| Formula | System | Functional | Remark | E_TS relative to the gas-phase reactant [eV] |
|---|---|---|---|---|
| reaction Ru(cymene)(tmm)* → Ru(CH2C(CH)CH2)(cymene)* + H* on Ru(0001) precovered with 3.8 NH per nm² | 1.59 nm² cell, cymene: p-cymene, tmm: trimethylenemethane | optB88-vdW//rev-vdW-DF2 | the same calculation in rev-vdW-DF2 missed its lab check on clean surfaces' barriers; any barrier to entering the layer is left out | -0.45 |
| the reaction MoO2(acac)2* → MoO2(acac)* + acac* on Mo(321) precovered with 9.0 NH per nm² | 1.67 nm² cell, acac: acetylacetonate | optB88-vdW//rev-vdW-DF2 | the same calculation in rev-vdW-DF2 missed its lab check on clean surfaces' barriers; the barrier may be far too high, as the path may not begin at the reactant's lowest pose; the surface itself rearranges; the layer rearranges into a higher form than its reference, and a lower one may exist; the search may have missed a lower arrangement of the layer; any barrier to entering the layer is left out; only an estimate, as no saddle converged | -2.76 |
| reaction Rh(CH2CHCHCH2)(Cp)* → Rh(CH2CHCCH2)(Cp)* + H* on Rh(111) precovered with 12.7 H per nm² | slab area 1.57 × 10⁻¹⁴ cm² per cell | RPBE//rev-vdW-DF2 | the barrier may be too high, as the path starts above the reactants' lowest state | 2.13 |
| *SiH(CH3)3 → *Si(CH3)3 + *H on Ir(111) predosed with chlorine to 7.8 atoms nm⁻² | slab area 1.03 × 10⁻¹⁴ cm² per cell | rev-vdW-DF2 | this method missed its lab check on clean surfaces' barriers; the search may have missed a lower arrangement of the layer; any barrier to entering the layer is left out | 0.05 |